How well do first-principles methods describe YRh3 (P63/mmc)?

Band gap. Calculations give 0.00 eV with HSE06, 0.00 eV with r²SCAN and 0.00 eV with r²SCAN+rVV10. Measurements give 0 eV (CeNi3 type, a metal, no gap).